Simulation summary

Task: estimate the r2SCAN meta-GGA result for La7Ga3N2 (space group Cmmm).
Answer: colour CIELAB (L*) 80, colour CIELAB (a*) 0.00, colour CIELAB (b*) 6 and colour CIELAB (C*) 6

Q: What does r2SCAN+rVV10 give for LiMnP2S6 (space group C2/c)?
A: The hole mass (at 22° from [101]) is 4.5 m_e, the hole mass (along b) is 6.0 m_e and the hole mass (at 7° from [10−1]) is 14 m_e.